Computed values

At the r²SCAN+rVV10//rev-vdW-DF2 level, decomposition of Ti(CH3)Cl3* to TiCl3* + CH3* on C54-structured TiSi2(111) with Si termination and a precoverage of 10.3 Cl/nm² (1.36 nm² cell) (remark: the same calculation in rev-vdW-DF2 missed its lab check on clean surfaces' barriers; the layer has a lower arrangement that the search missed; the surface itself rearranges; counts from the reactant's rearranged layer; may include a further rebuilding of the surface; it binds differently on the clean surface) shows a difference in gas-referenced transition-state energy between the covered and clean surfaces (covered − clean) of 1.66 eV.

At the RPBE//rev-vdW-DF2 level, the reaction Rh(MeCp)(chd)* → Rh(chd)* + (MeCp)* on Rh(111) precovered with 1.3 (MeCp) per nm² (1.57 nm² cell, chd: 1,3-cyclohexadiene) (remark: the clean surface's value is doubtful; the saddle is mainly another motion than the bond's breaking) shows a difference in gas-referenced transition-state energy between the covered and clean surfaces (covered − clean) of 0.92 eV.

According to r²SCAN+rVV10//rev-vdW-DF2, the reaction Ni(CH2CHCH2)2* → Ni(CH2CHCH2)(CH2CHCH)* + H* on Ni/Si-terminated NiSi(111) precovered with 5.2 Cl per nm² (1.16 nm² cell) (remark: the same calculation in rev-vdW-DF2 missed its lab check on clean surfaces' barriers; the barrier may be too high, as the path starts above the reactants' lowest state; the layer rearranges into a higher form than its reference, and a lower one may exist; the search may have missed a lower arrangement of the layer; it binds differently on the clean surface) has a difference in gas-referenced transition-state energy between the covered and clean surfaces (covered − clean) of 1.63 eV.

At the rev-vdW-DF2 level, MoOCl4* dissociation into MoCl4* and O* on Si-terminated Mo3Si(110) with 14.8 preadsorbed H atoms per nm² (1.35 nm² cell) (remark: this method missed its lab check on clean surfaces' barriers; the saddle has no imaginary mode on a rigid slab; the layer rearranges into a higher form than its reference, and a lower one may exist; the saddle is mainly another motion than the bond's breaking) shows a difference in gas-referenced transition-state energy between the covered and clean surfaces (covered − clean) of 0.74 eV.